CaLaPdAu, (110) film, about 10 Å thick, with Ag for the outermost Au
functional: SOGGA
electronic DOS in a window of about ±0.2 eV centered on the Fermi energy: 0.817 states/eV per atom